DFT results

Task: estimate the r²SCAN with independent particles and HSE06's gap, at 589 nm result for BaZnBr4 (I41/a) (gap: HSE06, wavelength: 589, thickness: 500).
Answer: sub-direct-gap refractive index n(589 nm) 1.88 and double refraction at 589 nm (if that is longer than the direct-gap wavelength) 0.013

Q: What does r²SCAN with independent particles and G0W0's gap, at 589 nm give for MgO (Fm-3m) (gap: G0W0, wavelength: 589, thickness: 500)?
A: The sub-direct-gap refractive index n(589 nm) is 1.64 and the double refraction at 589 nm (if that is longer than the direct-gap wavelength) is 0.000.